Simulation summary

Task: estimate the PET-MAD-S 1.6 (machine-learned potential) result for Ta6CAs5 (Amm2).
Answer: lowest q = 0 optical phonon frequency ν_opt (minus sign if imaginary) -62.31 1/cm

Task: estimate the DFT (r2SCAN) result for Mn₃Ge (No. 221) (uud spin arrangement).
Answer: mean density of states in a window of roughly ±0.2 eV centred on E_F 0.563 states/eV per atom, mean Fermi speed 3.771 10⁵ m/s, DOS spin polarization near E_F 9.35 % and maximum site-projected spin moment 3.528 μ_B
Measurements on Mn3Ge (hexagonal, P63/mmc) find an ordered moment of 2 μB (for Mn, neutron diffraction).